DFT results

[r2SCAN] CoCu3Ga6 (P3m1): imaginary part of the interband dielectric function at 3 eV = 21, imaginary part of the interband dielectric function at 5 eV = 8.5
[r2SCAN] Sc3Pt2Ga3 (P-62m): imaginary part of the interband dielectric function at 3 eV = 13, imaginary part of the interband dielectric function at 5 eV = 8.6